Calculated properties

With HSE, we obtain for a near-interface hydrogen interstitial in HfO$_{2}$/SiO$_{2}$/strained Si$_{0.75}$Ge$_{0.25}$(001) (lattice-matched in plane to Si) (0.3 Å into the amorphous SiO2 from interface 4, the lower (001) face of Si0.75Ge0.25 against SiO2, bonded to 1 O at charge +1, bonded to 1 Si at charge -1) (remark: one site in one model; its rebonding leaves an atom further out short of a bond) a net spin moment (charge state 0) of 1 μB, a length of the H atom's shortest bond, to Si (charge state 0) of 1.488 Å, an intrinsic atomic orbital (IAO) charge of the H atom (charge state 0) of -0.16 e and a largest Hirshfeld spin of one atom, on Ge (charge state 0) of 0.45 μB.

Calculations on the reaction N2H4(g) + H* → N2H3* + H2(g) (exchange with a surface group; the molecule's H atom bonds to the surface group's H atom, and the rest of the molecule stays on the surface) at a surface Al atom on otherwise pristine AlN(10-10) surface (1.23 nm² cell) with r2SCAN+rVV10 (remark: its k-points omit Γ, so the gap may be too wide) yield a highest occupied level of the slab (before the step, relative to vacuum) of -5.87 eV, a lowest unoccupied level of the slab (before the step, relative to vacuum) of -2.54 eV, a highest occupied level of the slab (after the step, with any gaseous product gone, relative to vacuum) of -5.10 eV and a lowest unoccupied level of the slab (after the step, with any gaseous product gone, relative to vacuum) of -2.08 eV.

Calculations on $\mathrm{Hg_{Ge}}$ in rutile germania in No. 136 (charge -1, spin 1/2, about D2h symmetry, nucleus: Ge with 6 O at 1.78 to 1.93 Å, 3.5 Å from the atom with the most spin, mean of 4 alike) with HSE (remark: the isotropic part lacks core polarization) yield a principal ⁷³Ge hyperfine value (smallest in size) of 1.07 MHz, a principal ⁷³Ge hyperfine value (middle in size) of 1.17 MHz and a principal ⁷³Ge hyperfine value (largest in size) of 1.25 MHz.

With r2SCAN with semicore states, we obtain for an In atom (bonded to 6 O at 2.18 to 2.30 Å) in a-In$_{2}$O$_{3}$ (defect-free, quenched sample 6) (remark: such values missed their lab check, which had only other elements; a learned potential made the glass) a quadrupole coupling C_Q of ¹¹⁵In of 135 MHz.

Calculations on a 6-atom W cluster on bare hexagonal La2O3(0001) (lowest form found, unreacted with the surface) with rev-vdW-DF2 (remark: the same calculation in r2SCAN+rVV10 missed its lab check; rests on an intact structure that is metastable against reacting with the surface; the program warned about an electronic state) yield a binding energy per atom against isolated adatoms (positive if bound) of 3.08 eV, an energy to detach one atom as an isolated adatom of 4.06 eV, an energy per atom relative to the bulk metal of 2.77 eV, a binding energy per atom against free atoms (positive if bound) of 5.96 eV, an energy to split into adsorbed clusters of 4 and 2 atoms of 4.99 eV and an energy to split into adsorbed clusters of 3 and 3 atoms of 4.96 eV.

Calculations on an O atom (bonded to 1 In, 2 Ga and 1 Zn; to 2 Ga and 1 Zn without the defect; 3.25 Å from the defect) at an O vacancy (charge +2; the missing O was bonded to 2 In, 1 Ga and 1 Zn; nearest metals In at 2.3 Å, In at 2.6 Å, Zn at 2.7 Å, Ga at 2.7 Å and In at 3.4 Å) in amorphous InGaZnO_x (In/Ga/Zn molar ratio 2/3/1) with HSE06 on r2SCAN geometries (remark: such values missed their lab check; a learned potential made the glass) yield a quadrupole coupling C_Q of ¹⁷O of -2.93 MHz.

With r²SCAN, we obtain for a Ga atom (bonded to 4 O; 3.68 Å from the defect) at an O vacancy (charge +2; the missing O was bonded to 1 Ga and 3 Zn; nearest metals Zn at 2.3 Å, Zn at 2.8 Å, Zn at 3.3 Å, Zn at 3.3 Å and Zn at 3.6 Å) in amorphous oxide of Ga and Zn in the atomic ratio 1:2 (remark: not checked against measurements; a learned potential made the glass; includes a lasting rearrangement of the glass; without the cell's charged background, about 0.2 eV higher per unit of positive charge; with the core hole its sign may differ) an initial-state Ga 1s binding-energy shift (relative to its element's mean in the defect-free film) of 0.30 eV and an initial-state Ga 1s binding-energy shift (relative to the same atom without the defect) of 0.02 eV.

Calculations on one He atom in La$_{2}$Si$_{2}$O$_{7}$ (amorphous) (at one cell's bottleneck, in a ring of 3 La, 1 Si and 4 O atoms, centred 1.87 Å from the nearest atom of the undisturbed glass, closest contact He to O 2.09 Å) with rev-vdW-DF2 on r2SCAN+rVV10 geometries (remark: not checked against measurements; a learned potential made the glass) yield a barrier to permeation (highest point of the easiest path through the glass, relative to the free gas) of 1.20 eV and a barrier to diffusion (highest point of the easiest path through the glass, relative to the lowest site) of 1.19 eV.

Calculations on Zn–S bond cleavage in Zn(OH)(H$_{2}$O)$_{2}$-SH (a cluster model of ZnS) by HCl in aqueous solution (3 further explicit waters, etchant at 1 mol/L, its parts already together, a path on which the metal first binds the new group) with ωB97M-V/SMD//B3LYP-D4 (remark: this method missed its lab check; the metal has fewer neighbors than in many solids, so may react far more easily than its film; the metal may hold too few waters; ωB97M-V's barriers on metals are below measured ones) yield a Gibbs energy barrier at 25 °C (largest rise from the reactants or any minimum reached first) of 61.5 kJ/mol and a log10 of the Eyring rate per bond in s⁻¹ (25 °C, 1 mol/L of preassociated etchant) of 2.0.

Calculations on a surface Ru atom (bonded to 9 Ru, and to Si of the adsorbate; 1.2 Å below the adsorbate-free surface's top heavy atom) beside intact adsorbed SiH2 on O(2×2)/Ru(0001) surface with hcp-site O at 1/4 ML coverage (coverage 0.99 per nm²) with r2SCAN ΔSCF on r2SCAN+rVV10 geometries (remark: its lab check passed, but had no case like this; a bond of the surface opens) yield a core-level Ru 3d5/2 binding energy (from the Fermi level, calibrated to one measured line) of 279.67 eV, a core-level Ru 3d5/2 binding-energy shift (relative to the substrate's own line) of -0.32 eV, an initial-state part of the Ru 3d5/2 shift (relative to the substrate's own line) of -0.36 eV and a final-state (screening) part of the Ru 3d5/2 shift (relative to the substrate's own line) of 0.04 eV.

With PBEsol ΔSCF on r2SCAN+rVV10 geometries, we obtain for a surface Hf atom (bonded to 6 O; 0.8 Å below the adsorbate-free surface's top heavy atom) beside intact adsorbed CO on bare monoclinic-phase HfO$_{2}$ (001) substrate (coverage 0.95 per nm²) (remark: its lab check passed, but had no case like this; the surface is metastable, as it has a lower form; a bond of the surface opens; less sure for a transition metal in a compound) a core-level Hf 4f7/2 binding-energy shift (relative to the substrate's own line) of 0.19 eV.

With r²SCAN, we obtain for a Ga atom (neighbours O at 1.81, 1.89 and 1.90 Å; H at 1.62 Å; nearest metal Zn at 3.05 Å; 1.62 Å from the defect) at an O vacancy holding one H (charge +1; as H on metal; the missing O was bonded to 2 Ga and 1 Zn; nearest metals Ga at 1.8 Å, Zn at 2.1 Å, Ga at 2.8 Å, Zn at 2.9 Å and Ga at 3.2 Å) in amorphous oxide of Ga and Zn in the atomic ratio 1:1 (remark: such values missed their lab check; a learned potential made the glass) a quadrupole coupling C_Q of ⁷¹Ga of 14.7 MHz and a field-gradient asymmetry η of 0.72.

With rev-vdW-DF2, we obtain for the reaction SiH3CH3* → CH3* + SiH3* on Si-terminated tetragonal MoSi2(112) precovered with 16.9 Si per nm² (1.24 nm² cell) (remark: this method missed its lab check on clean surfaces' barriers; the layer has a lower arrangement that the search missed; the surface itself rearranges; counts from the reactant's rearranged layer; the top may be too high, as its layer is in a higher form than the reactant's; the clean surface was searched harder than the layer) an energy of the transition state less that on the clean surface, both relative to the gas of 0.16 eV.

With PBEsol ΔSCF on r2SCAN+rVV10 geometries, we obtain for a surface Cu atom (bonded to 9 Cu, and to N of the adsorbate; 0.2 Å above the adsorbate-free surface's top heavy atom; one of 3 alike) beside reacted Sn(NMe2)4 (split into C6H18N3Sn (on Cu) and C2H6N (on Cu)) on bare Cu(111) surface (coverage 0.67 per nm²) (remark: its lab check passed, but had no case like this; other products may be lower) a core-level Cu 2p3/2 binding energy (from the Fermi level, calibrated to one measured line) of 932.48 eV and a core-level Cu 2p3/2 binding-energy shift (relative to the substrate's own line) of -0.33 eV.

Calculations on the reaction Co(acac)3* → Co(CH3C(O)CHC(CH2)O)(acac)2* + H* on Co/Si-terminated CoSi(100) precovered with 3.8 I per nm² (1.56 nm² cell, acac: acetylacetonate) with harmonic transition-state theory on r2SCAN+rVV10//rev-vdW-DF2 (remark: the same calculation in rev-vdW-DF2 missed its lab check on clean surfaces' barriers; the search may have missed a lower arrangement of the layer; the slab's lower magnetic state isn't used; may be too fast, as any rise to the separated fragments isn't counted) yield a log10 of the forward rate constant in s⁻¹ (200 °C) of 2.2, a log10 of the forward rate constant in s⁻¹ (300 °C) of 4.1 and a log10 of the forward rate constant in s⁻¹ (400 °C) of 5.5.

Calculations on a zero-bias MIM junction of FE HfO$_{2}$(111) (Pca2_1) with Ru(0001) on both sides (6 cation planes thick, hcp Ru strained to fit the film, abrupt single-domain model, polarization counted from cubic fluorite, with 1/2 H added for each outermost cation at its top interface, polarized toward the top interface) with RPBE on r2SCAN+rVV10 geometries (remark: not checked against measurements) yield a shift of the top interface's electron barrier from the stoichiometric interface's of -0.08 eV.

With r2SCAN+rVV10, we obtain for the band of the Hf-N stretch of NH2 bonded to Hf and N (one mode per cell) at the reacting site after the step O-HfCl3* + N2H4 → O-HfCl2(NHNH2)* + HCl (earlier: HfCl4 binds at O-H and loses Cl as HCl) on hydroxylated α-cristobalite SiO$_{2}$(101) (single silanols, 4.9 OH/nm²) (1.6 nm² cell) (remark: the product may have lower forms; less sure, as it couples to atoms that were held) a share of the named motion in the band of 54 %.

Calculations on a nearest-neighbor $\mathrm{Si_{i}}$–$\mathrm{Bi_{Si}}$ pair in diamond cubic silicon in No. 227 (net spin 0 μB at charge +1 and 1 μB at charge 0, in a metastable form at charge 0) with DD-r2SCAN (remark: such barriers missed their lab check, and real ones can be far lower) yield a Marcus capture barrier (electron capture at charge +1) of 0.10 eV and a Marcus capture barrier (hole capture at charge 0) of 2.39 eV.

Calculations on $\mathrm{Ag_{Zn}}$ in indium gallium zinc oxide (ZnInGaO$_{4}$) in No. 160 (ordered model, charge +1, no free-carrier scattering, 1e20 defects/cm³) with HSE06 (partly with r2SCAN force constants) + T-matrix and Boltzmann transport (remark: the same calculation in r2SCAN missed its lab check on dopants that give free carriers; the defect's scattering is probably a little low; the real, disordered material conducts heat much less well) yield a mean phonon-defect scattering rate (0.5 THz) of 0.048 ns⁻¹, a mean phonon-defect scattering rate (1 THz) of 0.95 ns⁻¹, a mean phonon-defect scattering rate (1.5 THz) of 9.4 ns⁻¹, a mean phonon-defect scattering rate (2 THz) of 130 ns⁻¹, a mean phonon-defect scattering rate (3 THz) of 60 ns⁻¹ and a mean phonon-defect scattering rate (4 THz) of 59 ns⁻¹.

With RPBE on r2SCAN+rVV10 geometries, we obtain for ferroelectric t-PbZr$_{0.5}$Ti$_{0.5}$O$_{3}$(001) (P4mm) between (001)-oriented iridium plates with no voltage across them (16 cation planes thick, ending in (Zr,Ti)O2 below and PbO above, ordered alloy, fcc Ir strained to fit the film, abrupt single-domain model, polarized away from the top interface) (remark: the same calculation in HSE06 missed its lab check; a band edge is near the Fermi level in r2SCAN+rVV10, so carriers may spill into the film) an electron barrier (interface that the polarization points away from) of 1.30 eV, an electron barrier (interface that the polarization points toward) of 0.12 eV, a hole barrier (interface that the polarization points away from) of 1.21 eV and a hole barrier (interface that the polarization points toward) of 2.39 eV.

Calculations on Al(C$_{2}$H$_{5}$)$_{3}$Cl adsorbate on D0₂₃-type ZrAl$_{3}$(110), Al termination with rev-vdW-DF2 yield a net Bader charge on the adsorbate of -0.91 e, a work function change on adsorption (one adsorbate per 1.47 nm²) of 0.20 eV and a highest harmonic wavenumber of the adsorbate of 3003 cm-1.

Calculations on K incorporated on the Zn sublattice in zincite (zinc oxide) (charge 0, spin 1/2, about Cs symmetry, nucleus: Zn with 4 O at 1.95 to 1.98 Å, 4.67 Å from the atom with the most spin, mean of 2 alike) with PBEsol on HSE06 geometries (remark: another electronic state than HSE06's; the isotropic part lacks core polarization) yield an isotropic ⁶⁷Zn hyperfine coupling a of -3.12 MHz and an axial ⁶⁷Zn hyperfine coupling b (A∥ = a + 2b) of 0.50 MHz.

With PBEsol (partly with r2SCAN force constants) + T-matrix and Boltzmann transport, we obtain for $\mathrm{Zn_{i}}$ in β-silicon nitride in No. 176 (neutral, 1e20 defects/cm³, averaged over directions) (remark: the same calculation in r2SCAN missed its lab check; this method makes the pure crystal's conductivity far too high; rough, as an atom is too loosely held to be harmonic) a lattice thermal conductivity at 300 K (free paths limited by boundaries to 20 nm) of 18.6 W/(m K), a lattice thermal conductivity at 300 K (free paths limited by boundaries to 100 nm) of 38.8 W/(m K) and a lattice thermal conductivity at 300 K (free paths limited by boundaries to 1000 nm) of 68.0 W/(m K).

Calculations on an O atom (bonded to 3 Ga; 2.82 Å from the defect) at interstitial H (charge -1; as a hydroxyl; nearest metals Zn at 2.3 Å, Ga at 2.4 Å, Ga at 2.5 Å, Zn at 2.6 Å and Ga at 3.3 Å) in amorphous oxide of Ga and Zn in the atomic ratio 2:1 with r²SCAN (remark: such values missed their lab check; a learned potential made the glass; it may ionize in a larger cell; metals trap two of the electrons) yield a quadrupole coupling C_Q of ¹⁷O of 6.51 MHz and a field-gradient asymmetry η of 0.09.